{"compound": "CrTe", "space_group": "R-3m, no. 166", "method": "PBEsol", "phonon contribution to the resistivity at room temperature along the best-conducting axis [μΩ cm]": 33.89, "average phonon-limited current spin polarization [%]": 6, "magnitude of the mean phonon-limited current spin polarization [%]": 6, "max. current spin polarization P_max over all directions (e–ph scattering only) [%]": 71}
{"compound": "ordered Sn0.5Ge0.25Si0.25", "space_group": "I-42d, no. 122", "method": "r2SCAN", "magnetic moment per atom [Bohr magnetons per atom]": 0.0}
{"compound": "Cs3TaTe4", "space_group": "Pnma, no. 62", "method": "r2SCAN+rVV10", "crystallographic density Dx [g/cm^3]": 4.94, "energy above the convex hull of competing phases [meV/atom]": -95, "cohesive energy Ec [eV/atom]": 3.63}
{"compound": "CsSc2TaO6", "space_group": "R-3, no. 148", "method": "r2SCAN", "magnetic moment per atom [Bohr magnetons per atom]": 0.0}
{"compound": "AcAlS3", "space_group": "Pnma", "method": "time-dependent r2SCAN", "position of the main maximum of −Im(1/ε) in TD-DFT [eV]": 23.1}
{"compound": "ordered MnGe0.25Si0.75(11-23) surface", "space_group": "R3, no. 146", "method": "r2SCAN", "surface energy σ [J/m^2]": 1.6}
{"compound": "GaAl6Sb7", "space_group": "R3", "method": "r2SCAN", "shear modulus μ [GPa]": 33, "Young's modulus [GPa]": 82}
{"compound": "Zr2CoAs2", "space_group": "P63/mmc, no. 194", "method": "PBEsol", "theoretical bandgap energy [eV]": 0.0}
{"compound": "WSiP3", "space_group": "P63/mmc, no. 194", "method": "r2SCAN+rVV10", "phonon mean free path at 50% cumulative lattice thermal conductivity at room temperature (BTE, r2SCAN) [nm]": 208.8, "r2SCAN BTE 4ph share of heat-carrying phonon scattering at room temperature [%]": 5.0}
{"compound": "double perovskite Nd2MgTiO6(11-3) surface", "method": "r2SCAN+rVV10", "surface energy σ [J/m^2]": 1.6}
{"compound": "LiCu4Sn", "space_group": "F-43m, no. 216", "method": "r2SCAN", "heat of formation [eV/atom]": -0.1}
{"compound": "ordered Mg0.375Cd0.625Sb(10-2) surface", "space_group": "P1, no. 1", "method": "r2SCAN+rVV10", "remark": "may be polar", "surface energy σ [J/m^2]": 0.6}
{"compound": "Hf6CCl12", "space_group": "R-3, no. 148", "method": "r2SCAN", "volume [Å³/atom]": 23}
{"compound": "Ag2InBS4", "space_group": "I-4, no. 82", "method": "r2SCAN", "crystallographic density Dx [g/cm^3]": 4.82, "energy above the convex hull of competing phases [meV/atom]": 23, "cohesive energy Ec [eV/atom]": 3.72}
{"compound": "CaLu2O4", "space_group": "Fd-3m, no. 227", "method": "r2SCAN", "shear modulus μ [GPa]": 52, "Young's modulus [GPa]": 137}
{"compound": "NiPt3Si4", "space_group": "P21/m, no. 11", "method": "r2SCAN", "shear modulus μ [GPa]": 84, "Young's modulus [GPa]": 220}
{"compound": "SrB5C", "space_group": "P4mm, no. 99", "method": "r2SCAN", "K0 [GPa]": 177}
{"compound": "In2GaAlSiTe4", "space_group": "P-3m1, no. 164", "method": "derived from AMSET without the carriers' screening of phonons (r2SCAN's bands fitted to HSE06's, with spin-orbit coupling), and from the phonons' Boltzmann equation (r2SCAN+rVV10)", "n-type zT_max at 600 K with κ_lat extrapolated from 300 K": 0.33}
{"compound": "Pb3Ce4Zr3O20(031) surface", "space_group": "Pmm2, no. 25", "method": "r2SCAN", "remark": "may be polar", "surface energy σ [J/m^2]": 0.9}
{"compound": "TiWO4", "space_group": "P21/c", "method": "r2SCAN+rVV10", "crystallographic density Dx [g/cm^3]": 7.59, "energy above the convex hull of competing phases [meV/atom]": 27, "cohesive energy Ec [eV/atom]": 6.86, "DOS(EF) [per eV per atom]": 0.20}
{"compound": "ordered TiGe0.25Si0.75", "space_group": "P21/m, no. 11", "method": "r2SCAN", "shear modulus μ [GPa]": 99, "Young's modulus [GPa]": 243}
{"compound": "LaPd2Cd3(30-31) surface", "space_group": "P6/mmm, no. 191", "method": "PBEsol", "WF [eV]": 3.8}
{"compound": "TlPbZrNbO6(11-20) surface", "space_group": "R3m, no. 160", "method": "r2SCAN", "ionization potential [eV]": 5.7}
{"compound": "K3CuIn4Se8", "space_group": "P21", "method": "r2SCAN+rVV10", "crystallographic density Dx [g/cm^3]": 4.73, "energy above the convex hull of competing phases [meV/atom]": 55, "cohesive energy Ec [eV/atom]": 3.35}
{"compound": "BaNi3P7", "space_group": "R3m, no. 160", "method": "r2SCAN", "frequency of the lowest-lying optical mode [cm⁻¹]": 14, "highest Γ-point phonon frequency without LO–TO splitting [cm⁻¹]": 505, "frequency of Ba vibrating in phase with its periodic images [cm⁻¹]": 23}
{"compound": "TiVTc2", "space_group": "P4/mmm, no. 123", "method": "r2SCAN", "shear modulus μ [GPa]": 99, "Young's modulus [GPa]": 260}
{"compound": "Sr4TiTa3O12", "space_group": "P4/mmm", "method": "r2SCAN", "spectral width of the transparent region above the lowest plasmon frequency [eV]": 2.71, "spectral bandwidth of optical hyperbolicity [eV]": 0.00, "chroma C*": 74, "lightness L*": 41, "CIELAB red–green component": 65, "b*": 35}
{"compound": "Y6Bi5Te7", "space_group": "Pmm2", "method": "r2SCAN+rVV10", "heat of formation [eV/atom]": -1.2}
{"compound": "Cs3Mg3VW3O16", "space_group": "R3c, no. 161", "method": "r2SCAN+U", "heat of formation [eV/atom]": -2.5}
{"compound": "CsGaSb4", "space_group": "Pnma", "system": "(001) surface", "method": "r2SCAN+rVV10", "surface energy σ [J/m^2]": 0.5}
{"compound": "Ni4Al3Ge", "space_group": "Im-3m, no. 229", "system": "spin-orbit: if heavy", "method": "phonons alone in r2SCAN, at 300 K", "ρph(300 K) [μΩ cm]": 8.29, "electron MFP at room temperature (r²SCAN, incl. SOC correction if any) [nm]": 14.1}
{"compound": "PbVO3", "space_group": "P4mm", "system": "temperature: 300", "method": "r2SCAN+U", "four-phonon scattering fraction for heat-carrying modes at room temperature from the Boltzmann transport equation with r2SCAN+U [%]": 8.7, "phonon mean free path at 50% cumulative lattice thermal conductivity at room temperature (BTE, r2SCAN+U) [nm]": 87.6}